First-principles data

zinc-blende indium monophosphide, P_In-P_In, charge +2, Cs symmetry, local vibrational mode: the 6th highest of 12 found about its light atoms, mostly of atoms other than the defect's P and P, in a phonon gap; r2SCAN (remark: the defect has a further local mode, which wasn't calculated; further local modes may be missing; may depend on the cell's size and k-points); fractional contribution to the mode's kinetic energy from one P neighbor 2.25 Å from the defect P (top contributor of 2 such neighbors): 0.30; fractional contribution to the mode's kinetic energy from one P neighbor 2.29 Å from the defect P (top contributor of 2 such neighbors): 0.22; mode KE fraction on a P neighbor at 2.29 Å from the defect P (lower value of 2 such neighbors): 0.17; mode KE fraction on a P neighbor at 2.25 Å from the defect P (lower value of 2 such neighbors): 0.06; fractional contribution to the mode's kinetic energy from one P neighbor 2.28 Å from the defect P (top contributor of 2 such neighbors): 0.05; mode KE fraction on a P neighbor at 2.28 Å from the defect P (lower value of 2 such neighbors): 0.05
hexagonal gallium mononitride, Be_Ga-Al_Ga, charge 0, Cs symmetry, local vibrational mode: the 7th highest of 8, shared by the defect's Be and Al, in a phonon gap; r2SCAN; KE(defect Al)/KE(mode): 0.33; KE(defect Be)/KE(mode): 0.26; fraction of the mode's kinetic energy on one N atom 1.88 Å from the defect Al atom: 0.08; angle between the c axis and the displacement of the defect Al atom: 87 °
A-type lanthanum sesquioxide, Si_La-Si_La, charge 0, C1 but nearly Cs symmetry, local vibrational mode: the 5th highest of 6, mainly a stretch of O-Si; r2SCAN; fraction of the mode's kinetic energy on one O atom 1.72 Å from the defect Si atom: 0.58; mode kinetic energy fraction on the defect Si with the longer nearest-neighbor Si–O distance: 0.35; angle between the c axis and the displacement of the defect Si atom farther from its nearest O: 54 °